{"formula": "Fe2Pd6Cu", "sg": "Fmmm", "case": "(001) surface, 11.6 Å film", "xc": "HSE", "remark": "doubtful: it includes the strain energy of another functional's geometry", "surface energy [J/m2]": 1.58}
{"formula": "Cu2S3Sn", "sg": "Cmc21", "case": "(100) slab, t_film = 5.7 Å", "xc": "AM05", "remark": "doubtful: it includes the strain energy of another functional's geometry", "surface energy [J/m2]": 0.29}
{"formula": "SnY6Zn5", "sg": "Immm", "xc": "HSE", "formation energy [eV/atom]": -0.48}
{"formula": "FeLaO3", "sg": "Pnma", "case": "S_O center (5-fold site), 1 out of 24", "xc": "r²SCAN", "density of states within about 0.4 eV of the Fermi level [states/eV per atom]": 0.249, "spin polarisation near the Fermi level [%]": -70.75, "largest spin moment on one atom [μB]": 3.887}